Computed values

Q: What does r2SCAN give for Ag$_{2}$BiPd$_{5}$ (C2/m)?
A: The a-axis length is 5.843 Å, the cell length b is 5.843 Å and the c-axis lattice parameter is 8.300 Å.

Q: What does PBEsol give for AlCe(110) (Cmcm) (film 8.6 angstroms in thickness)?
A: The density of electronic states g(E) within roughly 0.2 eV on either side of the Fermi level is 3.050 states/eV per atom, the spin polarization P close to the Fermi level is 60.58 % and the largest on-site spin moment is 0.906 μ_B.